HfMoGe (Pnma), (100) plane strained biaxially by +1.5%
functional: SevenNet-l3i5 (machine-learned potential)
energy relative to the unstrained cell: 4.100 meV/atom
mean in-plane stress, positive in tension: 2.524 GPa

Mg₂HgZn₂Se₅ (R3m), ε_[11-20] = +1%, uniaxial
functional: r²SCAN
energy relative to the unstrained cell: 0.435 meV/atom
uniaxial stress, positive in tension: 0.546 GPa

Ge₂N₂O (Imm2), ε_biax = +1.6% in the (001) plane, all other strains zero
functional: MACE-MPA-0+D3(BJ) (machine-learned potential)
energy relative to the unstrained cell: 4.965 meV/atom
mean in-plane stress, positive in tension: 3.514 GPa

Mg₄CuGa (I422), ε_biax = +3% in the (100) plane, all other strains zero
functional: PET-MAD-S 1.6 (machine-learned potential)
energy relative to the unstrained cell: 11.71 meV/atom
mean in-plane stress, positive in tension: 3.141 GPa

D019 Fe₃Sn (P6₃/mmc), (0001) plane strained biaxially by -2.4%
functional: MACE-MPA-0 (machine-learned potential)
energy relative to the unstrained cell: 9.733 meV/atom
mean in-plane stress, positive in tension: -4.892 GPa

Al4N3P (Pm), +1.5% biaxial strain in the (001) plane
functional: PET-OMAD-S (machine-learned potential)
energy relative to the unstrained cell: 4.721 meV/atom
mean in-plane stress, positive in tension: 4.027 GPa

Cs₄TlI₄Cl (I4), ε_[100] = +1.6%, uniaxial
functional: PET-OMAD-S (machine-learned potential)
energy relative to the unstrained cell: 0.583 meV/atom
uniaxial stress, positive in tension: 0.226 GPa

Cu₃TaS₃Te (R3m), shear strain of +1.12% between the [0001] and [1-100] directions
functional: TM
energy relative to the unstrained cell: 0.309 meV/atom
shear stress: 0.381 GPa

B₄P₃Sb (P3m1), ε_[1-100] = -0.5%, uniaxial
functional: GGA-PBEsol
energy relative to the unstrained cell: 0.159 meV/atom
uniaxial stress, positive in tension: -1.157 GPa

Gd2BiO2 (I4/mmm), +0.5% uniaxial strain along [001]
functional: MACE-MPA-0 (machine-learned potential)
energy relative to the unstrained cell: 0.113 meV/atom
uniaxial stress, positive in tension: 0.339 GPa

wurtzite aluminum antimonide, ε_biax = +1.5% in the (0001) plane, all other strains zero
functional: r²SCAN
energy relative to the unstrained cell: 5.648 meV/atom
mean in-plane stress, positive in tension: 1.967 GPa

zinc-blende GaN (F-43m), -2.4% biaxial strain in the (001) plane
functional: rMS-RPBEl
energy relative to the unstrained cell: 10.56 meV/atom
mean in-plane stress, positive in tension: -7.427 GPa

KLuSe₂ (P-3m1), (10-10) plane strained biaxially by -2%
functional: PET-MAD-S 1.6 (machine-learned potential)
energy relative to the unstrained cell: 6.053 meV/atom
mean in-plane stress, positive in tension: -1.807 GPa

MgGeP2 (I-42d), +0.75% shear strain between [100] and [001]
functional: GGA-PBEsol
energy relative to the unstrained cell: 0.172 meV/atom
shear stress: 0.335 GPa

MgZnO₂ (Pmmn), (100) plane strained biaxially by -0.75%
functional: rigid-ion Morse (force field)
energy relative to the unstrained cell: 1.194 meV/atom
mean in-plane stress, positive in tension: -2.780 GPa

InGaAl₂O₆ (R-3), ε_[0001] = +0.5%, uniaxial
functional: r²SCAN
energy relative to the unstrained cell: 0.227 meV/atom
uniaxial stress, positive in tension: 1.378 GPa

In5GaP5As (P3m1), -1% biaxial strain in the (11-20) plane
functional: r2SCAN+SOC
energy relative to the unstrained cell: 2.211 meV/atom
mean in-plane stress, positive in tension: -1.405 GPa

In₂Al₂P₃As (R3m), (0001) plane strained biaxially by +3%
functional: GFN1-xTB (tight binding)
energy relative to the unstrained cell: 14.71 meV/atom
mean in-plane stress, positive in tension: 3.173 GPa

MgY4Se7 (Cm), +1% uniaxial strain along [010]
functional: MACE-MPA-0 (machine-learned potential)
energy relative to the unstrained cell: 0.761 meV/atom
uniaxial stress, positive in tension: 0.952 GPa

Ge₅C (P2₁), ε_[010] = +1.5%, uniaxial
functional: HSE
remark: doubtful
energy relative to the unstrained cell: 0.605 meV/atom

post-perovskite magnesium metagermanate, (100) plane strained biaxially by -1%
functional: r²SCAN
energy relative to the unstrained cell: 2.770 meV/atom
mean in-plane stress, positive in tension: -4.986 GPa

HfThCl₈ (I-4m2), (110) plane strained biaxially by +0.5%
functional: PET-OMat-S (machine-learned potential)
energy relative to the unstrained cell: 0.191 meV/atom
mean in-plane stress, positive in tension: 0.229 GPa

SnPb3F4Br4 (Cm), -1.6% uniaxial strain along [010]
functional: rVV10
energy relative to the unstrained cell: 1.138 meV/atom
uniaxial stress, positive in tension: -0.865 GPa

Mg5ZnO6 (P-6m2), -1% biaxial strain in the (11-20) plane
functional: rigid-ion Morse (force field)
energy relative to the unstrained cell: 1.008 meV/atom
mean in-plane stress, positive in tension: -1.435 GPa